First-principles data

Calculations on Sr2PbSe3 in P-3m1 with r2SCAN meta-GGA yield a theoretical Eg (direct) of 2.116 eV.
With DFT (PBEsol), we obtain for KSr2AsO in P4/mmm (remark: doubtful: two programs disagree under PBEsol; without LO-TO splitting) a highest Γ-point phonon frequency of 396 cm^-1.